r2SCAN gives Co3IrPd2 (space group Amm2) a magnetic moment of 1.3 μB per atom. HSE06 gives CaLa7Bi7TeO32 (space group P1) a calculated electronic band gap of 2.5 eV. r2SCAN gives cubic InPtCaLi (space group No. 216) a modulus of elasticity in shear of 30 GPa and an E of 79 GPa. rev-vdW-DF2 predicts that rhombohedral La₂Cs₂S₃ (space group No. 166) has a mass density of 4.21 g/cm^3, an energy relative to competing phases of 31 meV per atom and a DOS at the Fermi level of 0.45 per eV per atom.